DFT results

When monoclinic MnS2Zn (#8) (-0.5% (001) biaxial strain) is calculated with PBEsol, the largest spin moment on one atom is 4.562 μB.

When monoclinic HgTe6Zn5 (#6) is calculated with PBEsol, the hole mass (harmonic mean over directions) is 0.150 m_e.

We ran MACE-MPA-0 (machine-learned potential) on tetragonal Al4NiPt (#97) and found that its volume is 15.2 Å³ per atom.

We ran PBE+D3(BJ) on CdI2-type platinum diselenide and found that its resistivity times mean free path, ρλ (along c) is 31.55 10⁻¹⁶ Ω m².